compound & symmetry & system & theory & remark & result \\
\hline
amorphous phase of Al2SiO5 & - & reaction Al-O + H2O → Al-OH + H-O of one molecule with one Al-O bond, breaking one 1.92 Å bond, chosen for its low saddle-point energy, between an attacked Al with 5 O ligands and a leaving O linking 3 Al at 124° and 127° to the bond & r2SCAN+rVV10 & not checked against measurements; a learned potential made the glass; the search is unsure in glasses with a metal & energy of the molecular precursor state relative to the gas-phase molecule plus the empty glass -1.74 eV \\
Al & Fm-3m & O-S pair (interstitial O and S off-centre on a vacant Al site), 108-site supercell & r²SCAN & not checked against measurements; may include binding to the vacancy beside S; only an order of magnitude, with no vibrational entropy & log₁₀ Keq for the pairing reaction X + Y ⇌ XY at 100 °C (dilute limit, concentrations normalized per host atom) 5.0; log₁₀ Keq for the pairing reaction X + Y ⇌ XY at 400 °C (dilute limit, concentrations normalized per host atom) 3.0 \\
amorphous Ga-Zn-O with Ga:Zn = 2:1 & - & Zn atom (bonded to 4 O at 1.90 to 2.03 Å), undefected host, quenched structure no. 1 & r2SCAN with semicore states & such values missed their lab check; a learned potential made the glass & ⁶⁷Zn quadrupole coupling constant (C_Q) 32.8 MHz \\
w-GaN:Y with Y at 33.3% of cation sites & - & (0001) film, +3% epitaxial strain, one Ga32Y16N48 SQS supercell & r²SCAN & not checked against measurements & c-axis longitudinal acoustic velocity with piezoelectric stiffening 6.45 km s⁻¹ \\
C-doped Ta(110) (one substitutional dopant, site 2.2 Å below the surface) & - & C displaced from the lattice site after relaxation & rev-vdW-DF2 & this method missed its lab check on pure metals; metastable, as a structure with a displaced host atom lies over 1 eV lower & E_sub (C from CH4(g) − 2 H2(g), Ta to Ta(s)) 2.80 eV; solute segregation energy (zero at the corresponding site 4.6 Å deep, negative where this site is more stable) -0.10 eV \\
the aqueous cleavage of the Si-F bond of Si(OSiH3)3-F (a cluster model of fluorinated SiO2) by HO2⁻ (keeping its O-O bond) & - & 3 further explicit waters, etchant at 1 mol/L, associative path & ωB97M-V/C-PCM//B3LYP-D4 & this method missed its lab check; the change with temperature is unreliable & log10 of the per-bond transition state theory rate in s⁻¹ at 80 °C in 1 M etchant 7.4 \\
vacancy-compensated Sc-doped Pca2₁ HfO2, Sc on 6.25% of cation sites and vacancies on 1.56% of O sites & - & biaxially strained (-2%) (001) film, one Hf30Sc2O63 special quasi-random supercell, monodomain state, direction 1 the long axis and direction 3 the polar axis, with P measured from fluorite & r2SCAN+rVV10 & not checked against measurements & elastic constant C44 95 GPa; elastic constant C55 102 GPa; elastic constant C66 145 GPa \\
CoSi2 & Fm-3m & fluorite-type structure, in tension along [100], other stresses relaxed & r²SCAN & run without spin, though a magnetic state lies lower at the highest stress; past the first instability in r2SCAN & volume strain εV in tension at ε = 60% 29.3 %; volume strain εV in tension at ε = 62.5% 31.0 %; volume strain εV in tension at ε = 65% 32.6 % \\
V_O defect in the interface region of a-Al2O3 on a-InGa3Zn2O8 & - & 6.7 Å into the amorphous InGa3Zn2O8 from interface 2, total charge 0, reaction: the O vacancy + H2 → 2 H on its cations & r2SCAN+rVV10 & one path at one site in one model; not checked against measurements & activation energy of the forward reaction 1.14 eV; back-reaction barrier, Eb,rev 0.83 eV; energy change of the reaction (products minus reactants) 0.31 eV \\
reaction Zr(CH3)(Cp)* → Zr(Cp)* + CH3* on Si-terminated ZrSi2(021) (axes c < a < b) & - & - & rev-vdW-DF2 & - & Zr–C distance in the transition state, breaking bond 3.16 Å; magnitude of the TS imaginary frequency with the slab atoms held fixed 59 cm^-1; net atomic Bader charges summed over the adsorbate in the transition state 0.25 e; E_ZPE(TS) − E_ZPE(IS) 0.01 eV \\
reaction Ir(EtCp)(cod)* → Ir(cod)* + (EtCp)* on Ir(111) precovered with 0.6 (EtCp) per nm² & - & 1.61 nm² cell, cod: 1,5-cyclooctadiene & harmonic transition-state theory on r2SCAN+rVV10//rev-vdW-DF2 & the same calculation in rev-vdW-DF2 missed its lab check on clean surfaces' barriers; a lower path, on which other bonds change too, may exist; the saddle is mainly another motion than the bond's breaking; may be too fast, as any rise to the separated fragments isn't counted & lg(k_fwd/s⁻¹) at 200 °C 0.7; lg(k_fwd/s⁻¹) at 300 °C 2.8; lg(k_fwd/s⁻¹) at 400 °C 4.4 \\
gas-phase encounter complex of C6H5NH2 and Si(NH2)(OSiH3)3 leading to NH3 and Si(OSiH3)3(NHC6H5) & - & singlet; second reactant: a molecular model of an amino group on oxide; surface modeled: silicon oxynitride & ωB97X-D3(BJ) & - & entropy change from the isolated reactants at 298 K and 1 bar -199.1 J/(mol K); Hirshfeld fragment charge (first reactant) 0.09 e \\
bond cleavage in adsorbed SiClF2 yielding SiClF* + F* on the Mo/Si termination of tetragonal MoSi2(110) & - & - & rev-vdW-DF2 & this method missed its lab check & barrier height from the adsorbed reactant to the transition state 0.88 eV \\
amorphous indium gallium zinc oxide with an atomic ratio of In:Ga:Zn = 1:2:1 & - & In atom (bonded to 6 O at 2.06 to 2.61 Å), undefected host, quenched structure no. 4 & LAK on r2SCAN geometries & such values missed their lab check, which had only other elements; a learned potential made the glass & ¹¹⁵In quadrupolar coupling constant C_Q -205 MHz \\
a-SiO2 (4.1 OH/nm²) & - & loss peak (mostly the O-H stretch of weakly hydrogen-bonded OH bonded to Si; the higher in wavenumber of 2 such) in the infrared difference spectrum (after less before, reacting groups only, field normal to the surface, 20 cm-1 line width) of the step O-H* + O-MoCl4* → (O)2MoCl3* + HCl (earlier: MoCl5 binds at O-H and loses Cl as HCl), cell covering 1.5 square nanometres & r2SCAN+rVV10 & such values missed their lab check in r2SCAN+rVV10; one small patch, and a learned potential made the glass; the product may have lower forms & vibrational frequency in the harmonic approximation 3745 cm^-1 \\
homolytic cleavage of the Ti–H bond in gaseous TiH & - & - & PBE0-D3(BJ)//ωB97X-D3(BJ) & not checked against measurements; a ground state's spin is unsure & bond cleavage energy at 0 K 2.56 eV \\